First-principles data

DFT-PBE gives the (010) surface of HfSnO₄ (hafnium tin oxide) (#65) (slab thickness = 10.3 Å) a valence band maximum below the vacuum level of 6.97 eV.